First-principles data

compound; space group; case; method; result
alpha-Al2O3; R-3c; Ga on Al's site next to La on Al's site, charge +2, spin 1, about C1 symmetry, nucleus: O with 3 Al at 1.87 to 1.99 Å, with the most spin; hybrid DFT (HSE06); "isotropic ¹⁷O hyperfine coupling a -25.6 MHz; axial ¹⁷O hyperfine coupling b (A∥ = a + 2b) -50.1 MHz; quadrupole coupling eQVzz/h of ¹⁷O -10.1 MHz; field-gradient asymmetry η 0.28; net spin on the atom (in its Voronoi cell) 0.616 electrons; net s spin on the atom (in its PAW sphere) 0.011 electrons"
monoclinic hafnium oxide; P21/c; tin incorporated on the hafnium sublattice next to scandium incorporated on the hafnium sublattice, charge 0, spin 1/2, about C1 symmetry, nucleus: O with 3 Hf at 2.03 to 2.16 Å, 2.78 Å from the atom with the most spin; DD-PBE0 on HSE06 geometries; "isotropic ¹⁷O hyperfine coupling a -7.50 MHz; axial ¹⁷O hyperfine coupling b (A∥ = a + 2b) -8.94 MHz; quadrupole coupling eQVzz/h of ¹⁷O -1.20 MHz; net spin on the atom (in its Voronoi cell) 0.051 electrons"